At the r2SCAN+U shifted to the HSE06 gap level, Cs2NaUOF5 [I4mm] shows a refractive index in the long-wavelength limit of 1.57, an optical permittivity ε_opt of 2.47, a n(589 nm) of 1.59, an optical anisotropy Δn in the long-wavelength limit of 0.061, a refractive-index anisotropy at 589 nm of 0.064 and a constringence of 60.

According to r2SCAN shifted to the HSE06 gap, BaHg2F6 [P-31m] has a refractive index in the long-wavelength limit of 1.57, an optical permittivity ε_opt of 2.45, a n(589 nm) of 1.58, an optical anisotropy Δn in the long-wavelength limit of 0.032, a refractive-index anisotropy at 589 nm of 0.035 and a constringence of 45.

At the r2SCAN shifted to the HSE06 gap level, Nd7O5(SeO3)4Cl3 [P-1] shows a refractive index in the long-wavelength limit of 1.90, an optical permittivity ε_opt of 3.62, a n(589 nm) of 1.94, an optical anisotropy Δn in the long-wavelength limit of 0.083, a refractive-index anisotropy at 589 nm of 0.089 and a constringence of 40.

According to r2SCAN shifted to the HSE06 gap, MgRuO4 [P2/c] has a refractive index in the long-wavelength limit of 2.94, an optical permittivity ε_opt of 8.63, a n(589 nm) of 3.04, an optical anisotropy Δn in the long-wavelength limit of 0.287, a refractive-index anisotropy at 589 nm of 0.753 and an optical absorption edge at 1 μm⁻¹ (direct transitions only) of 1.52 eV.

According to r2SCAN+rVV10 shifted to the HSE06 gap, KHg2SnBr8 [P-1] has a refractive index in the long-wavelength limit of 2.30, an optical permittivity ε_opt of 5.28, a n(589 nm) of 2.20, an optical anisotropy Δn in the long-wavelength limit of 0.367, a refractive-index anisotropy at 589 nm of 0.328 and an optical absorption edge at 1 μm⁻¹ (direct transitions only) of 0.86 eV.

According to r2SCAN shifted to the HSE06 gap, Hg3O(AsO4) [P2_1/c] has a refractive index in the long-wavelength limit of 2.18, an optical permittivity ε_opt of 4.77, a n(589 nm) of 2.33, an optical anisotropy Δn in the long-wavelength limit of 0.161, a refractive-index anisotropy at 589 nm of 0.260 and an optical absorption edge at 1 μm⁻¹ (direct transitions only) of 2.75 eV.

According to r2SCAN shifted to the HSE06 gap, HoScS3 [Pnma] has a refractive index in the long-wavelength limit of 2.60, an optical permittivity ε_opt of 6.75, a n(589 nm) of 2.79, an optical anisotropy Δn in the long-wavelength limit of 0.067, a refractive-index anisotropy at 589 nm of 0.085 and a constringence of 10.

At the r2SCAN+rVV10 shifted to the HSE06 gap level, Al(SH)S [Pm] shows a refractive index in the long-wavelength limit of 2.03, an optical permittivity ε_opt of 4.10, a n(589 nm) of 2.08, an optical anisotropy Δn in the long-wavelength limit of 0.029, a refractive-index anisotropy at 589 nm of 0.036 and a constringence of 27.

At the r2SCAN shifted to the HSE06 gap level, DySCl [P2_1/c] shows a refractive index in the long-wavelength limit of 2.15, an optical permittivity ε_opt of 4.63, a n(589 nm) of 2.23, an optical anisotropy Δn in the long-wavelength limit of 0.130, a refractive-index anisotropy at 589 nm of 0.163 and a constringence of 20.

According to r2SCAN+rVV10 shifted to the HSE06 gap, Ag2ThBr8 [C2/m] has a refractive index in the long-wavelength limit of 2.00, an optical permittivity ε_opt of 3.98, a n(589 nm) of 2.11, an optical anisotropy Δn in the long-wavelength limit of 0.347, a refractive-index anisotropy at 589 nm of 0.498 and an optical absorption edge at 1 μm⁻¹ (direct transitions only) of 2.72 eV.

At the r2SCAN+U shifted to the HSE06 gap level, calcite-type MnCO3 shows a refractive index in the long-wavelength limit of 1.75, an optical permittivity ε_opt of 3.06, a n(589 nm) of 1.77, an optical anisotropy Δn in the long-wavelength limit of 0.201, a refractive-index anisotropy at 589 nm of 0.214 and a constringence of 47. When MnCO3 (R-3c) is measured, the refractive index is 1.738 (calcite type, geometric mean of ordinary (twice) and extraordinary indices) and the size of the birefringence is 0.22 (rhodochrosite, at 589 nm).

At the r2SCAN+rVV10 shifted to the HSE06 gap level, C9H12N2O [P2_1] shows a refractive index in the long-wavelength limit of 1.78, an optical permittivity ε_opt of 3.18, a n(589 nm) of 1.84, an optical anisotropy Δn in the long-wavelength limit of 0.166, a refractive-index anisotropy at 589 nm of 0.186 and a constringence of 18.

At the r2SCAN shifted to the HSE06 gap + SOC level, K3BiP2S8 [P2_12_12_1] shows a refractive index in the long-wavelength limit of 2.26, an optical permittivity ε_opt of 5.10, a n(589 nm) of 2.43, an optical anisotropy Δn in the long-wavelength limit of 0.076, a refractive-index anisotropy at 589 nm of 0.121 and an optical absorption edge at 1 μm⁻¹ (direct transitions only) of 2.69 eV.

At the r2SCAN shifted to the HSE06 gap level, Y2Cu2O5 [Pna2_1] shows a refractive index in the long-wavelength limit of 1.96, an optical permittivity ε_opt of 3.85, a n(589 nm) of 2.01, an optical anisotropy Δn in the long-wavelength limit of 0.089, a refractive-index anisotropy at 589 nm of 0.108 and a constringence of 26.

According to r2SCAN+rVV10 shifted to the HSE06 gap, Rb3TbHo2Se6 [C2/m] has a refractive index in the long-wavelength limit of 2.27, an optical permittivity ε_opt of 5.14, a n(589 nm) of 2.41, an optical anisotropy Δn in the long-wavelength limit of 0.105, a refractive-index anisotropy at 589 nm of 0.144 and a constringence of 11.

According to r2SCAN+rVV10 shifted to the HSE06 gap, C3H8NNaO6S [P2_1/c] has a refractive index in the long-wavelength limit of 1.57, an optical permittivity ε_opt of 2.46, a n(589 nm) of 1.58, an optical anisotropy Δn in the long-wavelength limit of 0.033, a refractive-index anisotropy at 589 nm of 0.033 and a constringence of 71.

According to r2SCAN+U shifted to the HSE06 gap, Ca3Mn2O7 [Cmcm] has a refractive index in the long-wavelength limit of 2.33, an optical permittivity ε_opt of 5.45, a n(589 nm) of 2.51, an optical anisotropy Δn in the long-wavelength limit of 0.039, a refractive-index anisotropy at 589 nm of 0.101 and an optical absorption edge at 1 μm⁻¹ (direct transitions only) of 2.83 eV.

At the r2SCAN+rVV10 shifted to the HSE06 gap level, Cs2ThI4Br2 [C2/m] shows a refractive index in the long-wavelength limit of 1.94, an optical permittivity ε_opt of 3.77, a n(589 nm) of 2.01, an optical anisotropy Δn in the long-wavelength limit of 0.055, a refractive-index anisotropy at 589 nm of 0.073 and a constringence of 19.

According to r2SCAN shifted to the HSE06 gap, CeHO [R-3m] has a refractive index in the long-wavelength limit of 2.19, an optical permittivity ε_opt of 4.80, a n(589 nm) of 2.46, an optical anisotropy Δn in the long-wavelength limit of 0.044, a refractive-index anisotropy at 589 nm of 0.122 and an optical absorption edge at 1 μm⁻¹ (direct transitions only) of 2.52 eV.

According to r2SCAN+rVV10 shifted to the HSE06 gap, PtSnS4 [P2/m] has a refractive index in the long-wavelength limit of 3.06, an optical permittivity ε_opt of 9.39, a n(589 nm) of 3.61, an optical anisotropy Δn in the long-wavelength limit of 0.337, a refractive-index anisotropy at 589 nm of 0.436 and an optical absorption edge at 1 μm⁻¹ (direct transitions only) of 2.21 eV.

According to r2SCAN shifted to the HSE06 gap, ordered LiBr0.8Cl0.2 [P3m1] has a refractive index in the long-wavelength limit of 1.65, an optical permittivity ε_opt of 2.71, a n(589 nm) of 1.67, an optical anisotropy Δn in the long-wavelength limit of 0.005, a refractive-index anisotropy at 589 nm of 0.006 and a constringence of 42.

At the r2SCAN+rVV10 shifted to the HSE06 gap level, C28H32Br2CuN8O2 [P-1] shows a refractive index in the long-wavelength limit of 1.69, an optical permittivity ε_opt of 2.87, a n(589 nm) of 1.72, an optical anisotropy Δn in the long-wavelength limit of 0.074, a refractive-index anisotropy at 589 nm of 0.081 and a constringence of 40.

According to r2SCAN shifted to the HSE06 gap, Ca8N4S [F-43m] has a refractive index in the long-wavelength limit of 2.67, an optical permittivity ε_opt of 7.11, a n(589 nm) of 1.24, an optical absorption edge at 1 μm⁻¹ (direct transitions only) of 1.32 eV, a theoretical onset–gap separation (E_onset − E_gap) of 0.00 eV and an optical absorption edge at 10 μm⁻¹ (direct transitions only) of 1.37 eV.

At the r2SCAN shifted to the HSE06 gap level, BaMo3O10 [P2_1/c] shows a refractive index in the long-wavelength limit of 2.20, an optical permittivity ε_opt of 4.83, a n(589 nm) of 2.28, an optical anisotropy Δn in the long-wavelength limit of 0.075, a refractive-index anisotropy at 589 nm of 0.085 and a constringence of 20.